Computed values

According to HSE06, a (11-20)-oriented Li2UN2 surface (space group #164) (3.4-Å-thick slab) (remark: doubtful) has an electron affinity of 2.1 eV.

According to LDA, a two-dimensional (2D) nanosheet of ScSbSe2Te (space group #8) (2 layers thick) (remark: doubtful) has an electron affinity of 4.2 eV.

At the vdW-DF3-opt2 level, a (11-20)-oriented film of ScTlGeCl6 (approximately 10 Å thick, indexed in the unit cell of the ordered structure) shows an electron affinity of 3.8 eV.

At the HSEsol level, a two-dimensional (2D) nanosheet of ordered BiOBr0.5I0.5 (remark: doubtful) shows an electron affinity of 4.9 eV.

According to rVV10, a two-dimensional (2D) nanosheet of AsNbO4 (space group #2) (2 layers thick) has an electron affinity of 3.6 eV.

At the GAM level, a (11-20)-oriented ordered In0.25Al0.75As0.75Sb0.25 surface (space group #156) (6.2-Å-thick slab) shows an electron affinity of 4.1 eV.

According to HSE06, the (0001) surface of La2Se3 (space group R-3c) (6.5 Å film) has an electron affinity of 2.3 eV.

At the LDA level, a two-dimensional (2D) nanosheet of HfZr2S6 (space group #148) (layer count 1) shows an electron affinity of 5.5 eV.

At the PBEsol level, a (100)-oriented Rb2NaMnF6 surface (space group #139) (8.8-Å-thick slab) shows an electron affinity of 4.2 eV.

At the LDA level, a (001)-oriented Tl2CdGeS4 surface (space group #121) (6.5-Å-thick slab) shows an electron affinity of 5.6 eV.

At the rVV10 level, a two-dimensional (2D) nanosheet of Hf3S4SeTe (space group #8) (2 layers thick) (remark: doubtful) shows an electron affinity of 5.1 eV.

At the r2SCAN level, the (11-20) surface of Mg2Cd3S5 (space group R-3m) (7.5 Å film) shows an electron affinity of 4.2 eV.

According to HISS, the (001) surface of BeP2 (space group C2/c) (11.2 Å film) has an electron affinity of 3.4 eV.

At the HSE06 level, a two-dimensional (2D) nanosheet of Th2S2SeH2 shows an electron affinity of 4.2 eV.

According to r2SCAN, a (100)-oriented triclinic cupric tungstate surface (4.6-Å-thick slab) (remark: not the ground state) has an electron affinity of 4.8 eV.

According to HSEsol+SOC, a (100)-oriented cesium tetrafluoroarsenite surface (space group #5) (19.0-Å-thick slab) has an electron affinity of 1.6 eV.

At the r2SCAN+rVV10 level, a (010)-oriented Hf2N2O surface (space group #11) (5.1-Å-thick slab) shows an electron affinity of 2.5 eV.

According to N12, a (11-20)-oriented RbGaSbH surface (space group #156) (4.4-Å-thick slab) has an electron affinity of 2.2 eV.

According to sX-LDA, a sheet of SnZnSeTe (space group P63mc) (1 layer) (remark: doubtful) has an electron affinity of 4.9 eV.

At the LDA level, the (001) surface of TiSiO4 (space group P-421m) (11.4 Å film) shows an electron affinity of 4.0 eV.

According to r2SCAN, a (11-20)-oriented bismuth indate surface (space group #161) (8.8-Å-thick slab) has an electron affinity of 3.5 eV.

At the HSE06 level, a (11-20)-oriented ordered In0.75Al0.25Sb surface (space group #156) (6.8-Å-thick slab) shows an electron affinity of 4.1 eV.

At the LDA level, a (11-20)-oriented KZnP surface (space group #194) (4.0-Å-thick slab) shows an electron affinity of 2.1 eV.

According to HISS, a (100)-oriented CdSbP surface (space group #5) (8.8-Å-thick slab) has an electron affinity of 4.0 eV.

According to r2SCAN+rVV10, a two-dimensional (2D) nanosheet of ordered W0.5Mo0.5S2 has an electron affinity of 4.2 eV.

According to rVV10, a sheet of ZrSn2S5Se (space group Cm) (2 layers) has an electron affinity of 5.9 eV.

At the HSE06 level, substitutional aluminum on the copper site in a sheet of Cu2CrSe4 (1-in-8 replacement) (remark: doubtful) shows an electron affinity of 5.4 eV.

According to HISS, a (010)-oriented FrPbSb surface (space group #12) (9.2-Å-thick slab) has an electron affinity of 3.0 eV.

At the r2SCAN level, a (11-20)-oriented FrLuS2 surface (space group #166) (6.0-Å-thick slab) shows an electron affinity of 1.8 eV.

At the HSE06@PBE level, a two-dimensional (2D) nanosheet of Ge2Sb2Se5 (space group #164) (layer count 1) shows an electron affinity of 4.5 eV.

At the rVV10 level, a two-dimensional (2D) nanosheet of BaSeS (space group #63) (layer count 1) shows an electron affinity of 3.4 eV.

According to HSE06, a (11-20)-oriented PdZnF6 surface (space group #148) (5.0-Å-thick slab) has an electron affinity of 6.5 eV.